Task: estimate the r2SCAN meta-GGA result for LaB2C2 (#127).
Answer: optical transmission window width above the lowest-energy plasmon 0.00 eV, width of the spectral range with hyperbolic behavior 0.00 eV, C* value in CIELAB colour space 7, lightness in CIE L*a*b* colour space 56, redness (a*) 7 and CIE b* 0.0

Q: What does r2SCAN meta-GGA give for MgInGaO4 (#160)?
A: The heat of formation is -2.25 eV atom⁻¹.

Task: estimate the r2SCAN meta-GGA result for the (100) surface of SrAu2Al2 (#129).
Answer: work function 3.79 eV

Task: estimate the perturbation theory (r2SCAN) result for PbTeO3 (P41).
Answer: AMSET input high-frequency relative permittivity 5.1

Q: What does r2SCAN meta-GGA give for Cu8SiS6 (Pmn21)?
A: The compression modulus is 80 GPa.

Task: estimate the r2SCAN meta-GGA result for Nb5GaC2 (#71).
Answer: heat of formation -0.38 eV atom⁻¹

Q: What does HSEsol give for cubic calcium hexafluorozirconate (#225)?
A: The computed minimum direct energy gap is 9.38 eV, the computed band gap including spin-orbit coupling is 9.34 eV, the mass density is 2.67 g/cm^3 and the formation energy with respect to competing phases is 5 meV/atom.

Task: estimate the r2SCAN meta-GGA result for La2B8O15 (#13).
Answer: heat of formation -2.90 eV atom⁻¹

Task: estimate the phonons at Γ and the response to a field (r2SCAN+rVV10) result for BiSb3Te6 (R3m).
Answer: DC dielectric constant specified in the AMSET settings 129.9 and effective PO phonon energy ħω_PO 17 meV

Q: What does r2SCAN meta-GGA give for BaLaCuTe3 (#63)?
A: The γ_min for Γ-point modes with ω > 50 cm⁻¹ is 0.67, the mode Grüneisen parameter of the highest-frequency zone-center phonon is 0.95, the slope of wavenumber versus pressure for the highest mode at the Brillouin zone centre is 4.09 cm⁻¹ per GPa, the highest Γ-point phonon frequency without LO–TO splitting is 151 1/cm, the ∂ω/∂P (highest-energy Raman-active phonon) is 4.16 cm⁻¹ per GPa and the hydrostatic bulk modulus is 35 GPa.

Q: What does r2SCAN meta-GGA give for Ti5Sn2C3 (R-3m)?
A: The net magnetization is 0.00 μ_B/atom.

Task: estimate the r2SCAN meta-GGA result for Y2Sc2Ge2O (#139).
Answer: compression modulus 98 GPa